Simulation summary

Formula, System, Method, Remark, Result
clean molybdenum (110) surface, "reaction MoO2(acac)2 → MoO(acac)2* + O* (MoO2(acac)2 = bis(acetylacetonato)dioxomolybdenum) at a full inhibitor layer of butanethiol (bound by BuSH → C4H9S* + ½ H2; 5.9 per nm²), supercell area of 1.54 nm²", r2SCAN+rVV10, "not checked against measurements; from a constrained structure, not a true saddle", "ETS − E(separated reactants) 4.96 eV; reaction barrier from the adsorbed state 5.78 eV; ΔETS, inhibited minus uninhibited surface, each at its best site 11.30 eV"
vacant O site near the boundary between non-crystalline Al₂O₃ and non-crystalline InGaZn₄O₇, "0.2 Å into the amorphous Al2O3 from interface 1, total charge +1, reaction: H in the O vacancy → the vacancy + H on a nearby anion", HISS, one path at one site in one model; may include a change elsewhere in the stack; not checked against measurements, forward energy barrier 1.54 eV; reverse activation energy 1.28 eV; ΔE_rxn 0.26 eV
amorphous Ga2O3, "O vacancy (charge +1; the missing O was bonded to 3 Ga; nearest metals Ga at 1.7 Å, Ga at 1.9 Å, Ga at 2.0 Å, Ga at 3.1 Å and Ga at 3.4 Å)", LAK on r2SCAN geometries, not checked against measurements; a learned potential made the glass; this form is never the stable one in HSE06, "standard deviation of the complete electron paramagnetic resonance line shape from hyperfine coupling to indium, gallium and hydrogen nuclei 82.2 mT; standard deviation σ of the entire In, Ga and H hyperfine pattern in ESR after removing the nucleus with the largest contribution 12.0 mT; PR_spin (fraction of cell, ≈180 atoms) 0.039"
a-InGaZnO (In:Ga:Zn = 2:1:1), hydroxyl's O at an O vacancy holding two H (charge +2), LAK ΔSCF on r2SCAN geometries, a learned potential made the glass; some sites include a lasting rearrangement of the glass, 1-standard-deviation spread of the O 1s XPS chemical shift over 7 sites 0.39 eV